{"formula": "pristine NiAl (110) facet", "case": "surface Ni atom (bonded to H, 6 Al and 4 Ni; 0.1 Å below the adsorbate-free surface's top heavy atom; one of 2 alike) beside adsorbed atomic H, surface coverage 1.08 nm⁻²", "xc": "RPBE ΔSCF on r2SCAN+rVV10 geometries", "remark": "its lab check passed, but had no case like this", "core-level Ni 2p3/2 binding energy (from the Fermi level, calibrated to one measured line) [eV]": 852.72, "core-level Ni 2p3/2 binding-energy shift (relative to the substrate's own line) [eV]": -0.15}
{"formula": "dissociative electron attachment to gas-phase VO2(OH) producing VO2⁻ and OH", "xc": "B2GP-PLYP-D3(BJ)//ωB97X-D3(BJ)", "remark": "not checked against measurements", "thermochemical threshold energy at 0 K [eV]": 3.28}